Simulation summary

Within r²SCAN + Boltzmann transport with a constant mean free path, NiPd2Te2 [#72] (at the r2SCAN equilibrium geometry, lattice constants ordered c < a < b) (remark: this method missed its lab check; the mean Hall coefficient's sign depends on the scattering that is assumed; the bands' parts of the mean Hall coefficient nearly cancel, so unequal scattering could change even its sign) is found to have an ordinary R_H at 295 K (H ∥ a, low-field limit, negative if electron-like) of 2.51 ×10⁻¹⁰ m³/C, an ordinary low-field Hall coefficient R_H for B ∥ b at 295 K (negative for electrons) of -3.81 ×10⁻¹⁰ m³/C, a low-field ordinary Hall coeff. (295 K, B ∥ c, n-type negative) of -1.48 ×10⁻¹⁰ m³/C and a direction-averaged ordinary low-field Hall coefficient R_H at 295 K (negative for electrons) of -0.926 ×10⁻¹⁰ m³/C.
Within HSE06 ΔSCF on r²SCAN+rVV10 geometries, a C atom (in C8H8O2Ru; bonded to 2 H and 2 C; one of 2 alike) of the adsorbed product of the step Ru(chd)(CO)3 → Ru(chd)(CO)2* + CO (chd = 1,3-cyclohexadiene) on hydroxylated (0001) surface of α-Al2O3 with a bridging OH density of 15.3 nm⁻² (0.73 nm⁻² coverage) (remark: not checked against measurements; the product may have lower forms) is found to have a core-level C 1s binding-energy shift (relative to C bonded to 2 H and 2 C in gaseous Ru(chd)(CO)3) of -1.36 eV.
the bond scission of adsorbed CHCHCHCCCHO that gives CCHCHCCCHO* and H* on iridium (211) was studied in rev-vdW-DF2 (remark: not checked against measurements), where its reaction energy with each species adsorbed separately equals -0.35 eV.
a single H adatom on bare β-Mo2N(001) was studied in RPBE (remark: the same calculation in r2SCAN+rVV10 missed its lab check on barriers), where its adatom migration barrier for hopping in the most favourable direction equals 0.296 eV and its hopping diffusion barrier along the second easiest direction equals 0.305 eV.
An In atom (bonded to 6 O; 3.98 Å from the defect) at an O vacancy (charge +2; the missing O was bonded to 2 In and 1 Ga; nearest metals Ga at 2.0 Å, In at 2.0 Å, In at 2.9 Å, In at 3.4 Å and Ga at 3.5 Å) in In-Ga-Zn oxide (amorphous, 1:2:1 metal atomic ratio) was studied in r2SCAN (remark: not checked against measurements; a learned potential made the glass; includes a lasting rearrangement of the glass; without the cell's charged background, about 0.2 eV higher per unit of positive charge; with the core hole its sign may differ), where its initial-state In 1s core-level binding energy shift relative to the In average in the defect-free film equals -0.28 eV and its ΔE_B(In 1s, initial state) with respect to the same site in the defect-free cell equals -0.16 eV.
gaseous Hf(C12H14NO)2(NMe2)2 (C12H14NO has SMILES CC([O-])=CC(C)=Nc1ccc(C)cc1) (from the crystal with space group P21/c, 4 formula units per primitive cell) was studied in r²SCAN on an unrelaxed geometry taken from a crystal, where its energy of the S = 1 state relative to the S = 0 state equals 238 kJ/mol.
Within HSE06, Cd_C in 3C-SiC [#216] (charge state +4) (remark: from a small supercell, whose images affect the defect strongly; rough, as an atom is too loosely held to be harmonic) is found to have a Cd–Si bond-stretching force constant (4 nearest Si neighbours) of 9.2 eV/Å².
An O atom (bonded to 1 In, 1 Ga and 1 Zn; 3.04 Å from the defect) at an O vacancy (charge 0; the missing O was bonded to 1 In, 1 Ga and 1 Zn; nearest metals In at 1.1 Å, Zn at 1.8 Å, Ga at 2.9 Å, Zn at 3.1 Å and Zn at 3.3 Å) in amorphous In-Ga-Zn oxide (In:Ga:Zn = 1:1:4) was studied in LAK on r²SCAN geometries (remark: such values missed their lab check; a learned potential made the glass), where its ¹⁷O quadrupole coupling C_Q (eQV_zz/h) equals 3.80 MHz.
Within LAK on r²SCAN geometries, a Ga atom (bonded to 5 O at 1.88 to 2.07 Å) in amorphous In-Ga-O with In:Ga = 1:1 (quenched, defect-free, sample ID 1) (remark: such values missed their lab check; a learned potential made the glass) is found to have a gallium-71 quadrupolar coupling C_Q of 16.2 MHz.
Within HSE06-D3(BJ)//r²SCAN+rVV10 with a CCSD(T) cluster correction, the etch step (*Ge)2(*GeH)GeH + H2O(g) → (*Ge)2(*GeH)Ge(OH) + H2(g) (H2O replacing H) on H-Ge(100) surface (2×1, 1 H on each dimer atom) (A_cell = 1.28 nm²) (remark: not checked against measurements) is found to have a reactant adsorption energy (negative if bound) of -0.21 eV, a ΔE_rxn with reactants and products at infinite separation of 0.08 eV, a ΔE_rxn from isolated reactants to adsorbed products (before desorption) of 0.02 eV and a desorption energy E_des of the volatile product of 0.07 eV.
adsorbed cyclo-C(CH2CH3)CH2CH2CHCHCH on the (321) surface of molybdenum was studied in optB88-vdW//rev-vdW-DF2 (remark: the same calculation in rev-vdW-DF2 missed its lab check), where its adsorption energy E_ads (negative = bound) equals -2.84 eV and its energy of formation from CH4(g) and H2(g) equals 4.74 eV.
Within binary-encounter-Bethe (BEB) theory on Hartree-Fock orbitals with an ωB97M-V threshold, gaseous Ni(CO)3(py) (name: tricarbonyl(pyridine)nickel) (remark: not checked against measurements; its ionization threshold is unsure; Hartree-Fock's electronic state may differ from DFT's) is found to have a total ionisation cross section σ_ion for 50 eV electrons of 19.3 Å², a total ionisation cross section σ_ion for 70 eV electrons of 21.7 Å², a total ionisation cross section σ_ion for 100 eV electrons of 22.3 Å², a total ionisation cross section σ_ion for 200 eV electrons of 19.5 Å², a total ionisation cross section σ_ion for 500 eV electrons of 12.5 Å² and a total ionisation cross section σ_ion for 1000 eV electrons of 7.88 Å².
Within r²SCAN with semicore states, a Ga atom (bonded to 4 O at 1.79 to 1.98 Å) in amorphous In-Ga-Zn oxide (In:Ga:Zn = 2:3:1) (defect-free, quenched sample 1) (remark: such values missed their lab check; a learned potential made the glass) is found to have a gallium-71 quadrupolar coupling C_Q of -34.2 MHz.
Zn_i in m-ZrO2 was studied in DD-RSH-CAM (remark: a lower state may be missing; this method missed its lab check), where its E(2+/0) - E_VBM equals 4.98 eV and its E_CBM - E(2+/0) equals 1.31 eV.
Within HSE06, polar orthorhombic (Pca21) Hf0.5Zr0.5O2 with Bi on 18.8% of the cation sites and compensating vacancies on 4.69% of the O sites (stress-free, one quasi-random Hf13Zr13Bi6O61 cell, single domain, axis 1 the long one and 3 along the polarization as counted from fluorite) (remark: not checked against measurements) is found to have an elastic constant C44 of 63 GPa, an elastic constant C55 of 59 GPa and an elastic constant C66 of 66 GPa.
Within r²SCAN on PBEsol geometries, randomly distributed Al_Au substitutional defects in AuAl2 [#225] (defect-to-lattice-site ratio 5.8:100, corresponding to 17% of the gold positions) is found to have an approx. Al share of PDOS(E_F) of 45 % and an approx. Au share of PDOS(E_F) of 55 %.
Within CCSD(T)//ωB97X-D3(BJ), the gas-phase dissociative ionization e⁻ + GeMe(OH)3 → GeMe(OH)2 + OH⁺ + 2 e⁻ (remark: not checked against measurements) is found to have a minimum energy thermochemically required for the reaction at 0 K of 17.60 eV.
Within rev-vdW-DF2, a layer of atomic N on the Al-terminated RuAl(100) surface (N areal density 5.6 atoms nm⁻²) (remark: this method missed its lab check on pure metals) is found to have a mean adsorption energy per N atom (N taken from gaseous NH3 minus 3/2 H2, negative if exothermic) of 0.16 eV.
SiH3N(C(CH3)(NCH3))(CH3)(ads) on Ni2Si(100) with Ni surface termination (δ phase, axis convention b < a < c) was studied in r²SCAN+rVV10//rev-vdW-DF2 (remark: the same calculation in rev-vdW-DF2 missed its lab check on binding energies; some starts fell apart, so it may be short-lived), where its harmonic-oscillator adsorption free energy at 10 Pa, 200 °C equals -1.70 eV, its harmonic-oscillator adsorption free energy at 10 Pa, 300 °C equals -1.39 eV and its harmonic-oscillator adsorption free energy at 10 Pa, 400 °C equals -1.07 eV.
electron-impact ion-pair formation from gas-phase C2F5CH2OH giving rearranged CF3CF2CH2O⁺ and H⁻ (parent molecule: 2,2,3,3,3-pentafluoro-1-propanol) was studied in ωB97M-V//ωB97X-D3(BJ) (remark: not checked against measurements), where its minimum energy thermochemically required for the reaction at 0 K equals 11.47 eV.
Within ωB97M-V//ωB97X-D3(BJ), the gas-phase reaction SiCl(CH3)3 + Si(OH)(NH2)3 → Si(CH3)3(OSi(NH2)3) + HCl (second reactant: a molecular model of a silanol on nitride; surface modeled: silicon nitride) (remark: not checked against measurements) is found to have a 298 K reaction enthalpy of -14.2 kJ/mol, a Gibbs free energy of reaction at 100 °C and 1 bar of -2.9 kJ/mol, a Gibbs free energy of reaction at 200 °C and 1 bar of 1.1 kJ/mol, a Gibbs free energy of reaction at 300 °C and 1 bar of 5.1 kJ/mol and a Gibbs free energy of reaction at 400 °C and 1 bar of 9.2 kJ/mol.
Within HSE06 ΔSCF on r²SCAN geometries, an O atom (neighbours Ga at 1.91 Å (which has 4 O), In at 2.10 Å (6 O), In at 2.11 Å (5 O); 2.44 Å from the defect) at an O vacancy holding one H (charge -1; as H on metal; the missing O was bonded to 2 In and 2 Ga; nearest metals Ga at 2.0 Å, In at 2.1 Å, In at 2.2 Å, Ga at 2.2 Å and In at 3.5 Å) in In-Ga-Zn oxide (amorphous, 3:2:1 metal atomic ratio) (remark: not checked against measurements; a learned potential made the glass; metals trap two of the electrons, and in HSE06 such forms are almost never as stable as charge +1; without the cell's charged background, about 0.2 eV higher per unit of positive charge) is found to have an oxygen 1s core-level binding energy minus its mean value in the film without defects of -0.69 eV.
the reaction HI* + O* → OH* + I* on Si-terminated tetragonal MoSi2(112) was studied in optB88-vdW//rev-vdW-DF2 (remark: the same calculation in rev-vdW-DF2 missed its lab check; the surface itself rearranges), where its barrier height from the separately adsorbed reactants equals 0.01 eV.
Within r2SCAN, NiSi [Pnma] (MnP-type structure, axes b < a < c) is found to have a Bader charge of Si (on the site beside 6 Ni and 2 Si) of 0.56 e and a Bader charge of Ni (on the site beside 6 Si and 4 Ni) of -0.56 e.
Within r²SCAN+rVV10, one CO molecule in low-k organosilicate glass (SiCOH) with a 1:3 CH3:Si ratio (Si30C10O55H30 supercell) (bottleneck geometry for a single cell: centre to nearest atom of the empty glass 1.69 Å, shortest guest–glass separation O···H 2.41 Å) (remark: not checked against measurements; the glass is a bond-switching model) is found to have an overall permeation barrier along the optimal minimum-energy path (MEP) through the glass, referenced to the isolated gas species of 0.37 eV and a ΔZPE (permeation barrier) of 0.04 eV.
Within r2SCAN, an O atom (bonded to 2 In and 2 Zn; 3.32 Å from the defect) at an O vacancy (charge 0; the missing O was bonded to 2 In and 1 Zn; nearest metals Zn at 1.7 Å, In at 1.8 Å, In at 2.2 Å, Zn at 2.7 Å and Zn at 3.1 Å) in non-crystalline InGaZnO4 (remark: not checked against measurements; a learned potential made the glass; with the core hole its sign may differ) is found to have an initial-state O 1s core-level binding energy shift relative to the O average in the defect-free film of 0.59 eV and a ΔE_B(O 1s, initial state) with respect to the same site in the defect-free cell of 0.00 eV.
An unsupported (100) film with a thickness of 0.44 nm, made of RuSi [#221] (3 atomic layers, symmetric Si termination) was studied in RPBE on rescaled r²SCAN geometries, where its Fermi-level DOS per atom equals 0.441 states/(eV atom).
Within r²SCAN molecular dynamics, the recoil ejection of Cu from the surface of clean Cu(110) (recoil atom: outermost Cu, Cu–Cu bonds to surface: 7, direction: outward normal, recoil energy: 4.723 eV, cell area: 0.72 nm², temperature: 0 K, trajectories: 1) is found to have an elevation of Cu relative to its starting height at an elapsed time of 14.92 fs of 0.55 Å, an elevation of Cu relative to its starting height at an elapsed time of 30.73 fs of 1.09 Å, an elevation of Cu relative to its starting height at an elapsed time of 45.58 fs of 1.53 Å, an elevation of Cu relative to its starting height at an elapsed time of 66.41 fs of 2.06 Å, an elevation of Cu relative to its starting height at an elapsed time of 87.26 fs of 2.51 Å and an elevation of Cu relative to its starting height at an elapsed time of 118.49 fs of 3.03 Å.
Within r2SCAN, Pd_Si in alpha-quartz SiO2 [#154] (M_tot = 1 μ_B at q = +1, M_tot = 2 μ_B at q = 0) (remark: the spin is unsure; a lower state was found; this method missed its lab check) is found to have an E(+/0) - E_VBM of 0.43 eV and an E_CBM - E(+/0) of 6.18 eV.
gaseous SnCl4(PH3) (name: tetrachloro(phosphine)tin) was studied in r²SCAN-D4//ωB97X-D3(BJ) (remark: not checked against measurements), where its vertical ionization potential equals 9.99 eV, its vertical electron affinity equals 1.29 eV, its adiabatic electron affinity (EA_a) equals 2.52 eV and its VDE (anion) equals 3.41 eV.
WOF4/SiCl4/H2 thermal ALD of WSi2 (dosed in that order) on Si-terminated t-WSi2(112) (t = tetragonal) (doses: 10 Pa for 2 s then 100 Pa for 10 s then 100 Pa for 10 s, with 5 s purges) was studied in a mean-field microkinetic model on optB88-vdW//rev-vdW-DF2 (worse than guessing on published processes) (remark: this model missed its lab check; some by-products' volatility is assumed; saturation is unsure, as dense layers rebuild the surface; no growth of WSi2, with solid SiO2 favoured; that may be false, as this functional puts deposition too far uphill), where its net Si loading per cycle at T = 100 °C equals 0.00 atoms/nm² and its net W loading per cycle at T = 100 °C equals 0.00 atoms/nm².
Within LAK on r²SCAN geometries, an O atom (bonded to 3 In and 1 Zn at 1.97 to 2.30 Å) in In-Ga-Zn oxide (amorphous, 3:1:1 metal atomic ratio) (quenched, defect-free, sample ID 3) (remark: such values missed their lab check; a learned potential made the glass) is found to have a ¹⁷O quadrupole coupling C_Q (eQV_zz/h) of 2.35 MHz.